Computed values

Q: What does r2SCAN+U+rVV10 give for K₂MnAuF₈ (C2/m) (remark: the magnetic order is undecided)?
A: The magnetic moment per atom is 0.33 Bohr magnetons per atom.

Q: What does HSE06+D3 give for Bi2HgO2Se2 (C2/m)?
A: The magnetic moment per atom is 0.00 Bohr magnetons per atom.

Q: What does r²SCAN give for Y₂Co₂IrB₆ (Cmmm)?
A: The magnetic moment per atom is 0.00 Bohr magnetons per atom.

Task: estimate the r2SCAN+U result for CsBaMoF₆ (F-43m).
Answer: magnetic moment per atom 0.33 Bohr magnetons per atom

Task: estimate the PBE result for Ho₃Pt₄Al₄ (Immm) (remark: 4f moments left out).
Answer: magnetic moment per atom 0.00 Bohr magnetons per atom

Q: What does r2SCAN+D4 give for (NHS₄Cl₂)(Cl₂) (P1)?
A: The magnetic moment per atom is 0.00 Bohr magnetons per atom.

Q: What does r²SCAN give for Li₂MnSiS₄ (I-4)?
A: The magnetic moment per atom is 0.00 Bohr magnetons per atom.

Q: What does r²SCAN give for AuP (Imma)?
A: The magnetic moment per atom is 0.00 Bohr magnetons per atom.

Task: estimate the r²SCAN result for TiTaNi₆ (Pmm2).
Answer: magnetic moment per atom 0.00 Bohr magnetons per atom

Q: What does r²SCAN give for half-Heusler LuNiSb?
A: The magnetic moment per atom is 0.00 Bohr magnetons per atom.

Task: estimate the HSEsol result for Sr₃BiO₃Br₃ (Pmm2).
Answer: magnetic moment per atom 0.00 Bohr magnetons per atom

Q: What does r²SCAN give for KNi₂TeS (I4mm) (remark: the magnetic order is undecided)?
A: The magnetic moment per atom is 0.35 Bohr magnetons per atom.